First-principles data

Crystal  Space group  Case  Functional  Result  expt.
K₂Ni₃Se₄  #70  -  AMSET without the carriers' screening of phonons (r²SCAN's bands fitted to HSE06's, with spin-orbit coupling)  polar optical phonon (POP) fraction of intrinsic hole scattering at 600 K 96 %; p-type power factor anisotropy at 600 K (AMSET, best-axis peak over worst-axis value at the same doping) 264.7; p-type PF_max (AMSET, best axis, 600 K) 20.0 μW/(cm K²); AMSET-predicted p-type electrical conductivity at a carrier density of 10¹⁹ cm⁻³ and T = 600 K 13 S/cm; AMSET carrier mobility at a p-type doping level of 10¹⁹ cm⁻³ and T = 600 K 8 cm² V⁻¹ s⁻¹  -
AgAl3As2Te2  P-4m2  -  TASK  calculated band-gap energy 1.74 eV  -
Sr₂TeCl₂  #164  -  r²SCAN+rVV10  bulk modulus K 38 GPa  -
LiPd₆Te  #139  -  r²SCAN  bulk modulus K 143 GPa  -
Tb₅ZnTe₄  #87  -  r²SCAN+rVV10  density 7.98 g/cm^3; ΔE vs. competing phases 17 meV per atom; DOS at the Fermi level 0.33 per eV per atom  -
Ni₄Cu₃Si  #139  -  r²SCAN  bulk modulus K 204 GPa  -
GaS  R3m  -  MPB, on r²SCAN with the gap of HSE06  minimum waveguide pitch (two guides, λ = 1550 nm) 1586 nm  -
β-TiCu₃  -  -  r²SCAN  calculated band-gap energy 0.00 eV  -
BaSn₅  #191  -  anisotropic Eliashberg theory in PBEsol  superconducting transition temperature from anisotropic Eliashberg theory 3.2 K  superconducting temperature = 4.4 K (hP6-BaSn5 type)
YAgPb  #189  -  r²SCAN  volume 24.6 A^3/atom  -
PbTi₂O₆  #12  -  r²SCAN, without spin-orbit coupling, over all directions  electron effective mass 0.71 m0  -
Mg₄ZnO₅  #87  temperature: 300  r²SCAN+rVV10  lattice thermal conductivity along [001] at 300 K obtained by solving the BTE with r2SCAN force constants 20.32 W/mK  -